* K2La4O4Te3 (space group I4/mmm): r²SCAN mean specific surface energy of the Wulff polyhedron 0.29 J m⁻², percentage of total facet area from the dominant form in the equilibrium morphology 68 %, flatness of the equilibrium crystal habit 4.7, particle elongation (Gibbs–Wulff construction) 1, sphericity of the Wulff shape 0.65, nanoparticle formation energy (size 5 nm) -2.673 eV/atom
* Ag2Mg2O3 (space group R-3m): r²SCAN shear modulus 53 GPa, Young's modulus of elasticity 141 GPa
* Er3Ru2Ge3 (space group Cmcm), (010)-oriented surface: RPBE Ead of N using RPBE -0.41 eV
* Sr7Cu16ZnO24 (space group P1): r2SCAN+U ρ 5.51 g/cc, decomposition energy ΔEd (compound minus competing phases) 45 meV atom⁻¹
* InW3Re3S8 (space group R3): r2SCAN+rVV10 bulk modulus B 69 GPa
* CuGaI4 (space group I-4): the study of doping limits (r2SCAN, against HSE06's band edges) p-type dopability limit above the valence band edge -0.11 eV, n-type dopability limit below the conduction-band minimum (CBM) 1.46 eV
* Bi14O16(SO2)(SO4)4 (space group C2): r2SCAN+rVV10 V/N 14.8 A^3/atom
* orthorhombic LuFeO3 (space group Pnma), (100) surface: r2SCAN+U E_surf 1.44 J m⁻²
* Li3CuGaAl3Ge8N16 (space group P1), (01-1)-oriented surface: r²SCAN E_surf 1.82 J m⁻²
* NH4Cd2F5 (space group P2_1/m): r2SCAN+rVV10 theoretical band gap 4.30 eV
* La2Rh4Pb3 (space group Cmce), (101)-oriented surface: r2SCAN+rVV10 work function 3.82 eV
* Mg8Ni15RhO24 (space group Cmm2): r2SCAN+U maximum local moment m_max 1.67 μB, Js 0.03 T, E(lowest non-FM order) − E(FM) -66 meV per magnetic atom